crystal, method, net moment [μB per atom]
half-Heusler ZrIrSb, r2SCAN+D4, 0.0